DFT results

According to HSE06 on r2SCAN geometries, a Zn atom (bonded to 4 O at 1.88 to 2.13 Å) in low-density non-crystalline InGaZnO₄ (mass density 4.75 g/cm³) (undefected host, quenched structure no. 3) (remark: such values missed their lab check; a learned potential made the glass) has a ⁶⁷Zn quadrupolar coupling constant C_Q of -34.2 MHz.